{"formula": "MgSO4", "sg": "I-4", "case": "-1% uniaxial strain along [001]", "xc": "DFT (PBEsol)", "total energy per atom referenced to zero strain [meV atom⁻¹]": 0.133, "uniaxial stress (tension positive) [GPa]": -0.145}
{"formula": "Zn2PdNi", "sg": "No. 123", "xc": "HSE06 hybrid DFT", "remark": "doubtful", "DOS near EF (about ±0.2 eV) [states/eV per atom]": 0.176, "⟨vF⟩ [10⁵ m/s]": 8.161}
{"formula": "Cd2Mg2STe2Se", "sg": "No. 38", "xc": "vdW-DF-cx", "average volume per atom [Å3/atom]": 30.1}
{"formula": "NaLi2AcP2", "sg": "No. 164", "case": "biaxial ε∥ = -1.5%, (0001) plane", "xc": "r2SCAN meta-GGA", "static εr": 21.7}
{"formula": "CsLi2BiBr6", "sg": "No. 148", "xc": "DFT (PBEsol)", "average electron effective mass [m_e]": 0.70}
{"formula": "Hf2NbV5S12", "sg": "No. 1", "case": "biaxially strained by +3.6% in the (001) plane, cell otherwise fixed", "xc": "DFT-LDA", "computed band-gap energy [eV]": 0.37}
{"formula": "MgLu2RhO6", "sg": "No. 148", "xc": "SevenNet-l3i5 (machine-learned potential)", "lowest optical phonon frequency at Γ (imaginary shown as negative) [1/cm]": 99.17}
{"formula": "Cd5ZnSSe5", "sg": "R3", "case": "+1% biaxial strain in the (0001) plane", "xc": "r2SCAN meta-GGA", "lowest optical phonon frequency at Γ (imaginary shown as negative) [1/cm]": 37.88}
{"formula": "Rb2KTcO4", "sg": "No. 82", "case": "at a pressure of 7.5 GPa", "xc": "r2SCAN meta-GGA", "computed smallest direct gap [eV]": 1.570}
{"formula": "Hf2SiPTe2", "sg": "No. 115", "xc": "HSE06+D3(BJ)", "lowest optical phonon frequency at Γ (imaginary shown as negative) [1/cm]": 67.62}
{"formula": "V2MoWO10", "sg": "P-4", "xc": "HSE06+D3(BJ)", "remark": "not the ground state", "computed band-gap energy [eV]": 2.73}
{"formula": "Li2TlBiBr6", "sg": "No. 148", "xc": "PET-OMat-S (machine-learned potential)", "bulk modulus B [GPa]": 13}